First-principles data

With r²SCAN, we obtain for cubic Co4MnTi3 (space group Im-3m) a calculated electronic band gap of 0.00 eV.
Calculations on the (010) surface of monoclinic ordered Mg0.5Cd0.5S (space group Cm) (6.1 Å thick layer) with PET-MAD-S 1.6 (machine-learned potential) yield a surface energy γ of 0.61 J/m².